Computed values

| Crystal | Space group | Functional | Remark | Direct absorption onset at α = 1 μm⁻¹ [eV] | Calculated absorption onset relative to the band gap [eV] | Direct absorption onset at α = 10 μm⁻¹ [eV] | 589 nm absorption coefficient due to k-conserving transitions [per μm] | Ideal solar cell efficiency for a 0.5 μm thick absorber with direct absorption only [%] |
|---|---|---|---|---|---|---|---|---|
| RbTl2AlF6 | R-3m, #166 | r²SCAN shifted to the HSE06 gap | - | 5.80 | 0.00 | 5.94 | 0.00 | 0.0 |
| Rb(UO2)2(C2O4)2(OH)·2H2O | P21/m | r²SCAN shifted to the HSE06 gap with spin–orbit coupling | - | 4.11 | 0.01 | 5.08 | 0.00 | 0.0 |
| Zn3Mn2Ta6O20 | P1, #1 | r²SCAN+U shifted to the HSE06 gap | - | 3.71 | 0.69 | 4.52 | 0.00 | 1.2 |
| C2H5Li2NO6S | Pna2_1, #33 | r²SCAN+rVV10 shifted to the HSE06 gap | - | 7.43 | 0.11 | 7.74 | 0.00 | 0.0 |
| LuSnSbO6 | P312 | r²SCAN shifted to the HSE06 gap | - | 4.88 | 0.14 | 5.81 | 0.00 | 0.0 |
| Rb2PaI5F | I4mm, #107 | r²SCAN+rVV10 shifted to the HSE06 gap | - | 4.70 | 1.60 | 5.16 | 0.00 | 0.3 |
| CrMoO4Cl | C2/m, #12 | r²SCAN+U shifted to the HSE06 gap | - | 3.91 | 0.04 | 4.23 | 0.00 | 0.1 |
| Pb2Br3Cl | C2/m | r²SCAN shifted to the HSE06 gap with spin–orbit coupling | - | 3.31 | 0.08 | 3.71 | 0.00 | 2.1 |
| C13H17ClN4O3 | P-1 | r²SCAN+rVV10 shifted to the HSE06 gap | - | 3.25 | 0.02 | 3.34 | 0.00 | 2.5 |
| Li2OsO5 | Cc, #9 | r²SCAN shifted to the HSE06 gap | - | 2.99 | 0.12 | 3.18 | 0.00 | 4.2 |
| KAgPdF6 | P312 | r²SCAN shifted to the HSE06 gap | - | 2.89 | 0.05 | 2.90 | 0.00 | 3.9 |
| Na2ReF7 | C2/c, #15 | r²SCAN shifted to the HSE06 gap | - | 3.73 | 0.05 | 7.14 | 0.00 | 0.3 |
| beta-barium tetraborate | - | r²SCAN shifted to the HSE06 gap | - | 8.86 | 0.47 | 9.56 | 0.00 | 0.0 |
| C24H26Cl14N4Si | C2/m, #12 | r²SCAN+rVV10 shifted to the HSE06 gap | - | 4.02 | 0.15 | 5.27 | 0.00 | 0.0 |
| NH4CdPO4·H2O | Pnma, #62 | r²SCAN+rVV10 shifted to the HSE06 gap | - | 6.65 | 1.38 | 7.16 | 0.00 | 0.0 |
| Na2AgNdI6 | R3, #146 | r²SCAN+rVV10 shifted to the HSE06 gap | 4f levels left out | 4.09 | 0.16 | 4.26 | 0.00 | 0.0 |
| calcium carbonate | P-1, #2 | r²SCAN shifted to the HSE06 gap | - | 7.23 | 0.41 | 8.26 | 0.00 | 0.0 |
| C5H6OS | P2_1/c, #14 | r²SCAN+rVV10 shifted to the HSE06 gap | - | 4.68 | 0.13 | 4.73 | 0.00 | 0.0 |
| C13H18BrNO2 | P-1, #2 | r²SCAN+rVV10 shifted to the HSE06 gap | - | 3.96 | 0.13 | 4.06 | 0.00 | 0.0 |
| β-dibarium titanate | - | r²SCAN shifted to the HSE06 gap | - | 5.93 | 0.19 | 6.27 | 0.00 | 0.0 |
| KLiInBr3 | P21/m | r²SCAN+rVV10 shifted to the HSE06 gap | - | 3.99 | 0.22 | 4.12 | 0.00 | 0.1 |
| KPtAgH6 | P312 | r²SCAN shifted to the HSE06 gap | - | 3.87 | 0.86 | 4.01 | 0.00 | 0.1 |
| tetragonal Sr2ZnMoO6 | - | r²SCAN shifted to the HSE06 gap | - | 3.79 | 0.14 | 3.90 | 0.00 | 0.3 |
| CaY2F8 | Fmm2 | r²SCAN shifted to the HSE06 gap | - | 9.71 | 0.21 | 10.19 | 0.00 | 0.0 |
| Li2GeMoN4 | I-4, #82 | r²SCAN shifted to the HSE06 gap | - | 3.01 | 0.24 | 3.89 | 0.00 | 4.2 |
| monoclinic lithium metastannate | C2/c, #15 | r²SCAN shifted to the HSE06 gap | - | 5.29 | 0.19 | 5.78 | 0.00 | 0.0 |
| KAu(IO3)4 | C2, #5 | r²SCAN shifted to the HSE06 gap | - | 3.78 | 0.03 | 3.93 | 0.00 | 0.3 |
| Na2Li3AuO4 | C2/m, #12 | r²SCAN shifted to the HSE06 gap | - | 4.14 | 0.37 | 4.70 | 0.00 | 0.0 |
| BaGeV2O8 | P-3, #147 | r²SCAN shifted to the HSE06 gap | - | 4.93 | 0.13 | 5.13 | 0.00 | 0.0 |
| Bi6O7Cl3F | Pnma, #62 | r²SCAN shifted to the HSE06 gap | - | 4.25 | 0.33 | 4.69 | 0.00 | 0.0 |
| GdSeBr | Pmmn | r²SCAN+rVV10 shifted to the HSE06 gap | - | 3.36 | 0.09 | 3.58 | 0.00 | 1.9 |
| Rb3Tl2PuO6 | C2/m, #12 | r²SCAN shifted to the HSE06 gap | - | 3.05 | 0.24 | 3.33 | 0.00 | 3.9 |